compound & space group & theory & result \\
\hline
tetragonal Cd1 Ge1 S4 Tl2 & I-42m, No. 121 & PET-MAD-S 1.6 (machine-learned potential) & G_Hill 11.65 GPa; Hill-averaged Young's modulus 30.99 GPa; C11 48.71 GPa; C12 15.49 GPa; C13 16.58 GPa; C33 89.85 GPa \\
monoclinic Al1 As6 Ga3 In4 N2 & Cm, No. 8 & PET-OMat-S (machine-learned potential) & G_Hill 35.01 GPa; Hill-averaged Young's modulus 88.98 GPa; Γ-point frequency of the computational cell's topmost phonon branch 585.1 1/cm; energy of mixing ΔE_mix (reference states: In2Al2NAs3 and In2Ga2NAs3, both in space group Pmm2) 0.497 meV per atom; Poisson's ratio (Hill) 0.271; vL (polycrystal) 4.554 km/s \\
monoclinic Ag3 Cu1 Pt6 Ti2 & Cm, No. 8 & PET-OMAD-S (machine-learned potential) & G_Hill 73.00 GPa; Hill-averaged Young's modulus 194.4 GPa; Γ-point frequency of the computational cell's topmost phonon branch 238.3 1/cm; energy of mixing ΔE_mix (reference states: TiPt3Ag2 and TiPt3Cu2, both in space group Cmmm) 12.63 meV per atom; Poisson's ratio (Hill) 0.332; vL (polycrystal) 4.356 km/s \\
Cu5Co2PtNi6 & Cm & EAM (force field) & G_Hill 65.04 GPa; Hill-averaged Young's modulus 170.5 GPa; Γ-point frequency of the computational cell's topmost phonon branch 295.0 1/cm; Poisson's ratio (Hill) 0.311; vL (polycrystal) 4.819 km/s; polycrystalline transverse sound velocity 2.526 km/s \\
hexagonal Ba1 Ga5 & P6/mmm, No. 191 & MACE-MPA-0 (machine-learned potential) & G_Hill 5.81 GPa; Hill-averaged Young's modulus 16.63 GPa; C11 69.08 GPa; C12 46.69 GPa; C13 20.14 GPa; C33 58.71 GPa \\
Ba2MgS2I2 & I4/mmm & hybrid DFT (HSE06) & G_Hill 18.77 GPa; Hill-averaged Young's modulus 47.14 GPa; C11 68.92 GPa; C12 27.97 GPa; C13 16.16 GPa; C33 43.04 GPa \\
tetragonal ordered ZnSe0.5Te0.5 & I-42m, No. 121 & Stillinger-Weber (force field) & G_Hill 30.19 GPa; Hill-averaged Young's modulus 79.43 GPa; C11 104.8 GPa; C12 58.61 GPa; C13 55.07 GPa; C33 99.83 GPa \\
monoclinic Al1 N3 Y2 & C2/m, No. 12 & DFT (PBEsol) & G_Hill 92.47 GPa; Hill-averaged Young's modulus 231.2 GPa; Poisson's ratio (Hill) 0.250; vL (polycrystal) 7.139 km/s; polycrystalline transverse sound velocity 4.121 km/s; Debye temperature from elastic constants 586.2 K \\
RbLiCd3O4 & Cm & MACE-MPA-0+D3(BJ) (machine-learned potential) & G_Hill 25.04 GPa; Hill-averaged Young's modulus 66.65 GPa; Poisson's ratio (Hill) 0.331; vL (polycrystal) 4.151 km/s; polycrystalline transverse sound velocity 2.087 km/s; Debye temperature from elastic constants 277.4 K \\
monoclinic Ca1 Pb2 Sn1 Te4 & P2/m, No. 10 & DFT (r2SCAN) & G_Hill 25.36 GPa; Hill-averaged Young's modulus 63.33 GPa; Poisson's ratio (Hill) 0.249; vL (polycrystal) 3.379 km/s; polycrystalline transverse sound velocity 1.954 km/s; Debye temperature from elastic constants 199.6 K \\
monoclinic Fe2 Hf1 Se4 Ti5 Zr6 & Cm, No. 8 & PET-OMat-S (machine-learned potential) & G_Hill 58.33 GPa; Hill-averaged Young's modulus 150.3 GPa; Γ-point frequency of the computational cell's topmost phonon branch 297.6 1/cm; energy of mixing ΔE_mix (reference states: Hf3Zr3FeSe2 and Zr3Ti3FeSe2, both in space group P31m) 10.13 meV per atom; Poisson's ratio (Hill) 0.288; vL (polycrystal) 5.228 km/s \\
orthorhombic As2 Au3 Ba6 Sb1 & Immm, No. 71 & DFT (PBEsol) & G_Hill 22.01 GPa; Hill-averaged Young's modulus 55.68 GPa; Γ-point frequency of the computational cell's topmost phonon branch 118.2 1/cm; energy of mixing ΔE_mix (reference states: Ba2AuSb and Ba2AuAs, both in space group Fm-3m) -0.655 meV per atom; Poisson's ratio (Hill) 0.265; vL (polycrystal) 3.026 km/s \\
tetragonal Al4 Cu1 Ni1 Ru2 & I4mm, No. 107 & SevenNet-0 (machine-learned potential) & G_Hill 35.51 GPa; Hill-averaged Young's modulus 99.12 GPa; C11 227.2 GPa; C12 118.2 GPa; C13 139.5 GPa; C33 180.8 GPa \\
CsTiTeSe & Cc & hybrid DFT (HSE06) & G_Hill 5.01 GPa; Hill-averaged Young's modulus 13.12 GPa; largest atomic spin magnetic moment 0.906 Bohr magnetons; energy of mixing ΔE_mix (reference states: CsTiTe2 and CsTiSe2, both in space group C2/c) 2.564 meV per atom; Poisson's ratio (Hill) 0.311; vL (polycrystal) 2.137 km/s \\
cubic Co4 Ge3 Si1 V4 & P-43m, No. 215 & DFT (PBEsol) & G_Hill 99.26 GPa; Hill-averaged Young's modulus 255.4 GPa; Γ-point frequency of the computational cell's topmost phonon branch 384.3 1/cm; energy of mixing ΔE_mix (reference states: VCoSi and VCoGe, both in space group F-43m) 0.335 meV per atom; Poisson's ratio (Hill) 0.286; vL (polycrystal) 6.821 km/s \\
HfSn3S4Se4 & Cm & MACE-MPA-0+D3(BJ) (machine-learned potential) & G_Hill 20.47 GPa; Hill-averaged Young's modulus 51.59 GPa; Poisson's ratio (Hill) 0.260 \\
tetragonal Ac1 Ba1 I1 O2 & I4mm, No. 107 & DFT (PBEsol) & G_Hill 18.88 GPa; Hill-averaged Young's modulus 48.07 GPa; C11 87.24 GPa; C12 28.83 GPa; C13 18.74 GPa; C33 38.97 GPa \\
PdTl2Br4Cl2 & I4/mmm & PET-MAD-S 1.6 (machine-learned potential) & G_Hill 8.55 GPa; Hill-averaged Young's modulus 22.10 GPa; Γ-point frequency of the computational cell's topmost phonon branch 332.1 1/cm; Poisson's ratio (Hill) 0.292; vL (polycrystal) 2.241 km/s; polycrystalline transverse sound velocity 1.215 km/s \\
rhombohedral S1 Sb2 Te2 & R-3m, No. 166 & rVV10 & G_Hill 20.58 GPa; Hill-averaged Young's modulus 51.80 GPa; C11 80.14 GPa; C12 21.87 GPa; C13 22.79 GPa; C33 41.64 GPa \\
tetragonal Ga2 Ni5 Si1 & I4/mmm, No. 139 & SevenNet-0 (machine-learned potential) & G_Hill 41.23 GPa; Hill-averaged Young's modulus 115.7 GPa; C11 250.3 GPa; C12 167.8 GPa; C13 184.1 GPa; C33 210.2 GPa \\
monoclinic B1 K2 Na1 P2 & C2/m, No. 12 & MACE-MPA-0 (machine-learned potential) & G_Hill 8.93 GPa; Hill-averaged Young's modulus 23.53 GPa; Poisson's ratio (Hill) 0.318; vL (polycrystal) 4.313 km/s; polycrystalline transverse sound velocity 2.230 km/s; Debye temperature from elastic constants 248.3 K \\
hexagonal Ag3 Au1 Ba1 Mg6 & P-6m2, No. 187 & PET-OMAD-S (machine-learned potential) & G_Hill 21.54 GPa; Hill-averaged Young's modulus 56.38 GPa; C11 74.68 GPa; C12 36.13 GPa; C13 37.11 GPa; C33 71.79 GPa \\
tetragonal B2 La2 N3 Ni2 Y1 & I4/mmm, No. 139 & MACE-MPA-0 (machine-learned potential) & G_Hill 64.96 GPa; Hill-averaged Young's modulus 166.1 GPa; C11 189.3 GPa; C12 94.67 GPa; C13 90.70 GPa; C33 195.6 GPa \\
orthorhombic S1 Se1 Te2 Zn4 & Amm2, No. 38 & Stillinger-Weber (force field) & G_Hill 32.84 GPa; Hill-averaged Young's modulus 86.91 GPa; Γ-point frequency of the computational cell's topmost phonon branch 415.6 1/cm; Poisson's ratio (Hill) 0.323; vL (polycrystal) 4.905 km/s; polycrystalline transverse sound velocity 2.506 km/s \\